DFT results

Calculations on V<sub>3</sub>Mn<sub>15</sub>Fe<sub>3</sub>Si<sub>7</sub> in R3, no. 146 with DFT-r2SCAN yield a theoretical density of 7.16 g/cc, an E<sub>compound</sub> − E<sub>competing</sub> phases of 39 meV/atom, a cohesive energy per atom of 4.20 eV/atom and a density of states at the Fermi energy of 0.34 per eV per atom.
Calculations on La3Si6N11 in P4bm with DFT-r2SCAN yield a theoretical density of 4.87 g/cc, an E<sub>compound</sub> − E<sub>competing</sub> phases of -29 meV/atom and a cohesive energy per atom of 6.15 eV/atom.